Simulation summary

According to PBEsol on HSE06 geometries, a vacancy of Ga next to interstitial H in wurtzite GaN (space group P63mc) (charge +1, spin 3/2, about Cs symmetry, nucleus: Ga with 4 N at 1.93 to 1.95 Å, 1.94 Å from the atom with the most spin) (remark: a state with opposed spins is lower; the ground state is unsure) has a quadrupole coupling eQVzz/h of ⁶⁹Ga of 10.2 MHz and a net spin on the atom (in its Voronoi cell) of -0.001 electrons.